Simulation summary

clean Cu(111), Cl atom (bonded to Ta) of intact adsorbed TaCl5, coverage 1.14 per nm² | PBEsol ΔSCF on r2SCAN+rVV10 geometries (remark: its lab check passed, but had no case like this; a charge-transfer final state, so the main line may lie higher) | Fermi-referenced Cl 2p3/2 XPS binding energy calibrated to a single measured peak 198.08 eV
heavily nitrogen-doped 3C-SiC (F-43m, doping concentration 3.0×10²¹ cm⁻³, 6.25% Si-site substitution), periodic array of neutral dopants, at the undoped r2SCAN lattice, a competing form, site symmetry -43m | r2SCAN (remark: not checked against measurements) | energy relative to the preferred configuration with 3m site symmetry 0.39 eV | mean NN distance d<sub>NN</sub> of N 1.771 Å | displacement of the N atom from its ideal lattice site 0.00 Å
an adatom of Ti on free-standing monolayer 2H-MoTe2 | rev-vdW-DF2 (remark: the same atoms are lower as another defect; not checked against measurements) | binding energy of the free neutral atom to the sheet (positive if bound) 2.06 eV
am-InGaZnO<sub>4</sub>, O atom (bonded to 1 In, 1 Ga and 1 Zn; 3.66 Å from the defect) (the lower in shift of 2 such) at interstitial H (charge +1; as a hydroxyl; nearest metals Ga at 2.5 Å, Zn at 2.5 Å, Zn at 2.7 Å, Ga at 2.7 Å and Ga at 2.8 Å) | r2SCAN (remark: not checked against measurements; a learned potential made the glass; includes a lasting rearrangement of the glass; without the cell's charged background, about 0.2 eV higher per unit of positive charge; with the core hole its sign may differ) | initial-state O 1s core-level shift (CLS) from the mean O binding energy in the defect-free film -0.04 eV | initial-state chemical shift of the O 1s XPS binding energy from the same atom's defect-free value 0.14 eV
amorphous Si3N4 with 4.3 NH2 and 4.3 NH per nm², RuO4 adsorbed, 1.16 nm² cell | optB88-vdW//r2SCAN+rVV10 (remark: not checked against measurements; an electron probably moves on adsorption; its electronic state is in doubt; one patch of a glass that a learned potential made; the slab has a lower form) | E<sub>ads</sub> of the molecule (negative = bound) -0.89 eV
gas-phase reaction Ti(CH3CH(CH3)O)4 → Ti(CH3CH(CH3)O)3 + CH3CH(CH3)O | ωB97M(2)//PBE0-D3(BJ) (remark: not checked against measurements) | ΔH<sub>rxn</sub> at 298 K 409.8 kJ mol⁻¹
O_i in a-In-Ga-Zn-O (In:Ga:Zn = 2:1:2), at a site where it rests at charge 0 as a peroxide ion, with O bonded to Zn at 1.95 Å, In at 2.14 Å, and O bonded to In at 2.17 Å, In at 2.34 Å | DD-PBE0 (remark: a learned potential made the glass; not checked against measurements, and a related check on crystals missed; one site in one model) | transition level ε(2-/0) measured down from the CBM 0.92 eV | transition level ε(2-/0) measured from the VBM 2.30 eV
180° domain wall parallel to (21-30) in Al<sub>0.917</sub>Sc<sub>0.083</sub>N (wurtzite, P6_3mc), an IDB* with a kink every 2½ cells, whose step moves those kinks, one random arrangement of 216 sites | r2SCAN+rVV10 | single-domain lattice constant a 3.139 Å | unit-cell parameter c in the single-domain state 4.996 Å
amorphous Ga2O3, O atom (bonded to 3 Ga; 3.88 Å from the defect) at interstitial H (charge -1; as a hydroxyl; nearest metals Ga at 2.5 Å, Ga at 2.5 Å, Ga at 2.8 Å, Ga at 3.0 Å and Ga at 3.0 Å) | r2SCAN (remark: such values missed their lab check; a learned potential made the glass; metals trap two of the electrons, and in HSE06 such forms are almost never as stable as charge +1; includes a lasting rearrangement of the glass) | oxygen-17 quadrupolar coupling C_Q 6.95 MHz | EFG tensor asymmetry 0.30
a-SiBCN containing 8 at.% H (Si<sub>28</sub>B<sub>24</sub>N<sub>54</sub>C<sub>8</sub>H<sub>10</sub> cell), reaction B-C + H2O → B-OH + H-C of one molecule with one B-C bond, mean over 3 typical bonds | PBE0-D3(BJ) on r2SCAN+rVV10 geometries (remark: barely checked against measurements; the glass is a bond-switching model; this glass's gap and easiest reactions may be those of defects; probably about 0.2 eV too low, to judge by coupled cluster on molecules; many such bonds gave no path; at some sites a higher saddle may lie on the way) | E<sub>TS</sub> (vs. free gas + empty glass) 1.17 eV | activation energy E<sub>a</sub> from the lowest-energy pre-reaction state at the bond 1.75 eV
model 2 of the a-SiO<sub>2</sub>/a-InGaZnO<sub>4</sub> interface with a nearby oxygen vacancy, 5.4 Å into the amorphous SiO2 from interface 1, total charge 0, reaction: Si-Si + a free H atom → Si• + H-Si, or a bridge of H | LC-ωPBE (remark: one path at one site in one model; the start was held apart, and is no minimum; not checked against measurements) | ΔE<sub>rxn</sub> -1.05 eV
the gas-phase reaction BCl3(PMe3) → BCl3 + PMe3 | a collision-limit estimate on PBE0-D3(BJ) (remark: not checked against measurements) | maximum possible log10 k∞ at 200 °C, k∞ in s⁻¹ 3.5 | maximum possible log10 k∞ at 300 °C, k∞ in s⁻¹ 6.1 | maximum possible log10 k∞ at 400 °C, k∞ in s⁻¹ 7.9